| formula | symmetry | case | theory | vibrational energy ħω of C in the fixed host (lowest of three modes) [meV] | vibrational energy ħω of C in the fixed host (middle of three modes) [meV] | vibrational energy ħω of C in the fixed host (highest of three modes) [meV] |
|---|---|---|---|---|---|---|
| rhenium (Re) | P63/mmc, no. 194 | one carbon atom captured by a single vacancy, C coordinated by 5 Re | r2SCAN | 47 | 91 | 94 |